First-principles data

r2SCAN meta-GGA run on CoSn2 [I4/mcm], Sb incorporated on the Sn sublattice (SbSn), 1 in 16 finished: density of states within about 0.4 eV of the Fermi energy = 0.490 states/eV per atom
DFT-LDA run on W2V2S5Te3 [Pm], neutral W-on-V antisite (5-fold site), 24-atom cell finished: density of states within about 0.4 eV of the Fermi energy = 0.457 states/eV per atom
HSE06 hybrid DFT run on Ta3Mo [Immm], neutral Ta vacancy (VTa) (site 1 of 2), 36-atom cell finished: density of states within about 0.4 eV of the Fermi energy = 0.821 states/eV per atom
HSE06 hybrid DFT run on Ti6Rh7Al16 [Fm-3m], Nb incorporated on the Ti sublattice (NbTi), 1 in 6 finished: density of states within about 0.4 eV of the Fermi energy = 0.295 states/eV per atom
HSE06 hybrid DFT run on Ca3Ni4Si4 [I-43m], neutral Ca vacancy (VCa), 33-atom cell finished: density of states within about 0.4 eV of the Fermi energy = 0.411 states/eV per atom
vdW-DF3-opt1 run on L12 TiPd3 finished: density of states within about 0.4 eV of the Fermi energy = 0.859 states/eV per atom
GGA-PBEsol run on HfCoIn5 [P4/mmm] finished: density of states within about 0.4 eV of the Fermi energy = 0.478 states/eV per atom
DFT-LDA run on GeSi4C2 [Cm], neutral H interstitial, 42-atom cell finished: density of states within about 0.4 eV of the Fermi energy = 0.140 states/eV per atom
DFT-LDA run on UPTe [I4/mmm], Se substituting for P, 1 in 10 finished: density of states within about 0.4 eV of the Fermi energy = 2.125 states/eV per atom, spin polarisation near the Fermi level = 61.67 %, M_tot per cell = 15.28 Bohr magnetons, maximum atom-resolved spin moment = 1.387 Bohr magnetons
r2SCAN meta-GGA run on D022 VAl3 [I4/mmm], Zn substituting for Al (site 2 of 2), 1 in 27 finished: density of states within about 0.4 eV of the Fermi energy = 0.298 states/eV per atom
r2SCAN+rVV10 run on Mn3PtN [P-4m2] finished: density of states within about 0.4 eV of the Fermi energy = 0.424 states/eV per atom, maximum atom-resolved spin moment = 3.417 Bohr magnetons
r2SCAN+SOC run on Ti10Ga3As3 [P-62m], neutral Ga on the Ti site (GaTi) (next to 3 As, 3 Ga and 2 Ti), 48-atom cell finished: density of states within about 0.4 eV of the Fermi energy = 0.701 states/eV per atom